DFT results

At the r2SCAN+rVV10 level, Pd3AuTe8 in C2/m shows an imaginary part of the interband dielectric function at 3 eV of 5.8 and an imaginary part of the interband dielectric function at 5 eV of 3.9.
At the DFT (r2SCAN) level, Ba₆PtAu in P-31c, #163 shows a total spin moment (SOC included) of 0.51 μB per formula unit.
At the DFT (r2SCAN) level, CaAu₄In in Cmcm, #63 shows a hyperbolic bandwidth of 0.00 eV and an absorptive part ε2 of the interband dielectric function averaged from 800 to 2500 nm of 43.
At the DFT (r2SCAN) level, MgZn₂Al in Cmcm, #63 shows an unscreened intraband plasma energy of 5.91 eV, a lowest bare plasma energy over all polarisations of 4.73 eV, an energy of the lowest-lying plasmon of 12.94 eV, a localized surface plasmon resonance quality factor −ε1/ε2 at 633 nm of 0.41, a fraction of incident sunlight absorbed by an opaque specimen of 26 % and a daylight transmittance of a 10 nm film of 7 %.
At the DFT (r2SCAN) level, CdPdPt₂O₆ in Cmmm, #65 shows a formation energy per atom of -0.85 eV per atom.
According to hybrid DFT (HSE06), MnCr₂TiO₆ in R3, #146 has a maximum magnitude of the atomic-sphere moment μ(Mn) of 4.09 Bohr magnetons and a maximum magnitude of the atomic-sphere moment μ(Cr) of 2.48 Bohr magnetons.
According to DFT (r2SCAN), LuPtAs in P63/mmc has an absorptive part ε2 of the interband dielectric function averaged from 800 to 2500 nm of 24.
According to r2SCAN+rVV10, Ba₃Pt in Cmcm, #63 has an average QTAIM atomic volume of Ba of 43.3 Å3 and an average QTAIM atomic volume of Pt of 44.0 Å3.
At the DFT (r2SCAN) level, Mg₂PtZn₆ in P-3m1, #164 shows a 450 nm reflectance of 69 %, a 550 nm reflectance of 70 %, a 633 nm reflectance of 75 % and a 650 nm reflectance of 76 %.
According to r2SCAN+rVV10, Cs2GeTe4 in Pnma has an elastic constant C11 of 24.7 GPa, an elastic constant C12 of 9.5 GPa, an elastic constant C13 of 9.7 GPa, an elastic constant C22 of 45.2 GPa, an elastic constant C23 of 7.1 GPa and an elastic constant C33 of 32.9 GPa.
According to r2SCAN shifted to the HSE06 gap with spin–orbit coupling, K2BiInO4 in P2/m has a computed onset energy in excess of the band gap Eg of 0.74 eV, a threshold energy for direct absorption of 10 per micrometer of 3.47 eV, an α_dir(589 nm) of 0.00 per μm and an ideal solar conversion efficiency of a 0.5 micron thick PV cell without phonon-assisted absorption of 2.5 %.
At the r2SCAN+U level, SrCr₂(P₂O₇)₂ in P-1, #2 shows a modulus of elasticity in shear of 52.4 GPa, a Young's modulus (Y) of 130 GPa, a Poisson coefficient of 0.24, a volumetric mass density of 3.58 g/cm3, a hydrostatic bulk modulus of 77.5 GPa and an elastic anisotropy index Aᵁ of 1.3.
At the DFT (r2SCAN) level, LaSc₂MgCu₄ in R-3m, #166 shows a K0 of 62 GPa.
According to DFT (r2SCAN), Pd₂CuAu₂ in C2/m, #12 has an imaginary part of the interband dielectric function at 0.5 eV of 61, an imaginary part of the interband dielectric function at 0.75 eV of 44, an imaginary part of the interband dielectric function at 1 eV of 36, an imaginary part of the interband dielectric function at 1.25 eV of 27, an imaginary part of the interband dielectric function at 1.5 eV of 22 and an imaginary part of the interband dielectric function at 2 eV of 16.
At the DFT (r2SCAN) level, Ag₅Br₂F₃ in C2/m, #12 shows an electron m* at 15° relative to [101] of 0.27 m₀, an electron effective mass along [010] of 0.29 m₀ and an electron m* at 9° relative to [10−1] of 0.34 m₀.
At the DFT (r2SCAN) level, BaPrSn₂S₆ in Pmc2₁, #26 shows an energy separation ΔE to the next valence band of 0.00 eV.